First-principles data

Calculations on Al2Se3 (Pna21) (at 3 GPa) with GGA-PBEsol (remark: doubtful) yield a mean electron effective mass of 0.39 m_e. Calculations on BeMg2SeTe2 (Imm2) with r²SCAN yield a mean electron effective mass of 0.41 m_e. In experiments on IRb (Fm-3m), the electron mass is 0.72 m_e (polaron mass, cyclotron resonance). Calculations on IRb (R3m) with r2SCAN+D3(BJ)-ATM yield a mean electron effective mass of 0.35 m_e. Calculations on C2H6N10O2 (P-1) with PBEsol+D3 yield a mean electron effective mass of 3.41 m_e.